orthorhombic HfNiBi in Pmma; rVV10; volume per atom: 22.7 A^3/atom
hexagonal Ti4RuAlN2 in P-6m2, (11-20) surface, 7.3 Å thin film; DFT (r2SCAN); surface energy: 2.44 J/m²